First-principles data

formula	space group	system	method	frequency below which heat is carried (50%) [cm-1]	frequency below which heat is carried (90%) [cm-1]
Co2(SeO3)F2	Pnma, No. 62	at 300 K	r2SCAN+U	58	169
BiGaO3	Pcca	at 600 K	r2SCAN meta-GGA	52	354
Ta3S2	Aem2, No. 39	at 600 K	r2SCAN meta-GGA	55	136
Ca3PN	Pnma, No. 62	at 600 K	r2SCAN meta-GGA	68	364